Mg2NiRuSb2 (Ibam) by DFT-HSE06 => computed band gap with SOC 0.00 eV
ordered Y3GeTe0.5Se1.5 (C2/m) by r2SCAN+rVV10 => computed band gap with SOC 0.00 eV